Na4TeSeO6 (space group P3) | DFT (r2SCAN) (remark: doubtful: it includes the strain energy of another functional's geometry) | formation energy referenced to the P321 phases of Na2TeO3 and Na2SeO3 0.914 meV per atom